First-principles data

Formula, Space group, Functional, Remark, Result
ordered PdSe₀.₅S₀.₅, P4₂/mcm, r2SCAN+rVV10, -, magnetic moment per atom 0.00 Bohr magnetons per atom
BaMo₂Te₄, P-1, r2SCAN meta-GGA, -, formation energy from the elements -0.64 eV/atom
AlOs₃Tc₄, P4/mmm, r2SCAN meta-GGA, the magnetic order is undecided, maximum on-site magnetic moment 0.37 μ_B; Js 0.00 T; Fermi-level spin polarization magnitude 0.00 %; FM stabilisation energy against the most favourable competing order -3 meV per magnetic atom
Ga₂O₆TiZn, Imm2, r2SCAN meta-GGA, -, calculated direct band gap 2.89 eV